According to HSE06, Cu₂CdSiSe₂Te₂ (space group C2) (uniaxial strain ε = -1% along [001]) has a longest distance from Te to its first shell of neighbours of 2.825 Å and a mean transverse strain of 0.378 %.
At the r2SCAN level, CdHg₄Se₃STe (space group C222₁) shows a longest distance from Te to its first shell of neighbours of 2.813 Å.
According to HSE06, Al₅Sb₃Te₃ (space group Pmm2) has a longest distance from Te to its first shell of neighbours of 2.693 Å.
At the HSE06 level, SnPb2TeO4Br2 (space group Amm2) (-1.2% biaxial strain in the (100) plane) shows a longest distance from Te to its first shell of neighbours of 1.992 Å and a strain normal to the (100) plane of 0.480 %.